Calculations on Si3Ge (P-4m2) with C on 4.17% of the Si sites (1.5×10²¹ cm⁻³) (ordered alloy, periodic array of neutral dopants, site beside 4 Si, at the undoped r2SCAN lattice, a competing form, moved to the site beside 2 Si and 2 Ge, site symmetry mm2) with r²SCAN (remark: not checked against measurements) yield an energy relative to the preferred form with site symmetry -42m of 0.260 eV, a mean nearest-neighbor distance of C of 2.068 Å, a shortest nearest-neighbor distance of C of 2.006 Å, a longest nearest-neighbor distance of C of 2.130 Å and a displacement of C from the lattice site of 0.04 Å.

With HSE06, we obtain for Sn replacing Ga adjacent to a Ga vacancy in alpha-GaN (overall spin moment 1 μB when the defect charge is -1, 0 μB when it is -2) (remark: such energies were too low in their lab check) a vertical emission energy if radiative (electron capture at charge -1) of 0.64 eV, a vertical photoionization energy (electron release from charge -2) of 1.85 eV, a vertical emission energy if radiative (hole capture at charge -2) of 1.36 eV and a vertical photoionization energy (hole release from charge -1) of 2.57 eV.

Calculations on SiI3CH2CHCH2 adsorbed on Si-terminated CoSi2(111) with detailed balance with unit sticking on optB88-vdW//rev-vdW-DF2 (remark: the same calculation in rev-vdW-DF2 missed its lab check on binding energies) yield a log10 of the desorption rate constant in s⁻¹ (200 °C) of 10.9, a log10 of the desorption rate constant in s⁻¹ (300 °C) of 12.4 and a log10 of the desorption rate constant in s⁻¹ (400 °C) of 13.5.

Calculations on the reaction TiCl4 → TiCl3* + Cl* (dissociative adsorption) on pristine Rh(111) surface (cell cross-section 0.99 nm² parallel to the surface) with r2SCAN+rVV10 (remark: r2SCAN+rVV10's magnetism here may be an artefact) yield a Bader charge of the reacting Ti atom at the transition state of 1.79 e and a Bader charge of the reacting Cl atom at the transition state of -0.48 e.

Calculations on [ZrCl(H2O)7]³⁺(aq) (DD-8 geometry, singlet) with ωB97M-V/SMD//B3LYP-D4 with no outer waters yield a Wiberg bond order from Zr to Cl of 0.83, a lowest Wiberg bond order from Zr to water of 0.35 and a highest Wiberg bond order from Zr to water of 0.44.

With r²SCAN, we obtain for hydrogen interstitial defect in amorphous In-Ga-Zn oxide of metal composition In:Ga:Zn = 4:2:3 (In-bound H in charge state -1, bond length 1.82 Å, min. H···O separation 2.65 Å) (remark: a learned potential made the glass; this method's wavenumbers just missed their lab check) a highest harmonic wavenumber of H of 1449 cm-1 and a Bader charge of H of -0.45 e.

Calculations on N on O's site in a stack of amorphous HfO2 between TaN(001) electrodes (2.1 Å from the electrode's outer plane at interface 1, at a site bonded to 3 Hf + 1 Ta, 8.0×10¹³ per cm²) with LAK (remark: one site in one model) yield a number of Bader electrons that the electrode gains from the defect of -0.38 and a Bader charge of the N atom of -1.80 e.

Calculations on the reaction Si-H* + SiMe3(NMe2) → Si-NMe2* + SiHMe3 (SiMe3(NMe2) = (dimethylamino)trimethylsilane) on α-cristobalite SiO2(101) with a surface Si-H density of 4.9 nm⁻² (cell footprint 1.63 nm²) with r2SCAN+rVV10 (remark: not checked against measurements) yield a reaction energy (from the separated reactants to the adsorbed products) of -0.62 eV, a reaction energy (from the separated reactants to the separated products) of -0.30 eV and a desorption energy of the gaseous product of 0.32 eV.

With r2SCAN+rVV10, we obtain for P21/c-Hf0.5Zr0.5O2 (zero pressure, one Hf16Zr16O64 SQS) a density of 8.000 g/cm³ and an effective polar phonon frequency of 348 cm-1.

Calculations on the aqueous conversion of [MoO2(C4H3O6)(OH)(H2O)]²⁻ (distorted octahedral, singlet, ligand bound by 1 alcohol O and 1 carboxyl O, protonated at alcohol O) to [MoO2(C4H3O6)(OH)]²⁻ (octahedral, singlet, ligand bound by 1 alcohol O and 2 carboxyl O, protonated at alcohol O) (balanced by liquid water; ligand, in any protonation state: L-tartrate) with r2SCAN-D4/SMD//B3LYP-D4 with no outer waters (remark: not checked against measurements) yield a standard Gibbs energy change at 25 °C of -6.8 kJ/mol.

Calculations on the gas-phase dissociative ionization e⁻ + AsEt2 → AsEt⁺ + C2H5 + 2 e⁻ with ωB97M-V//ωB97X-D3(BJ) (remark: not checked against measurements) yield a thermochemical threshold energy at 0 K of 10.77 eV.

Calculations on (ethylcyclopentadienyl)(pyrrolyl)ruthenium adsorbed on a full inhibitor layer of bis(dimethylamino)dimethylsilane (bound by SiMe2(NMe2)2 → SiC6H17N2* + ½ H2; 1.9 per nm²) on clean ruthenium (0001) surface (lateral cell area 1.57 nm², under 10 Pa of gas) with transition-state theory on optB88-vdW//r2SCAN+rVV10 (remark: not checked against measurements; it binds more strongly between the inhibitors; rates may be too high at low temperature; with estimated vibrations) yield a log10 of the equilibrium fractional coverage by the intact molecule, ignoring reactions (250 °C) of -6.3.